* SrMgF4 (Pmn21): DFT-PBE heat of formation -3.58 eV atom⁻¹
* PtSnWS6 (platinum tin tungsten sulfide) (P3m1, No. 156): rev-vdW-DF2 heat of formation -0.49 eV atom⁻¹
* AgCrZrS4 (silver chromium zirconium sulfide) (P2/m, No. 10): PET-OMat-S (machine-learned potential) heat of formation -0.93 eV atom⁻¹
* double perovskite Ba2ScNbO6: DFT-PBEsol heat of formation -3.27 eV atom⁻¹
* BiSbS3 (Immm): MACE-MPA-0 (machine-learned potential) heat of formation -0.02 eV atom⁻¹
* NbVC2 (niobium vanadium carbide) (P4/mmm, No. 123): AM05 (remark: doubtful: it includes the strain energy of another functional's geometry) heat of formation -0.49 eV atom⁻¹
* Ge2SbGaS5 (P3m1, No. 156): rev-vdW-DF2 heat of formation -0.42 eV atom⁻¹
* BaCaCd4Sb4 (barium calcium cadmium antimonide) (P2/m, No. 10): DFT (LDA) (remark: doubtful: it includes the strain energy of another functional's geometry) heat of formation -0.46 eV atom⁻¹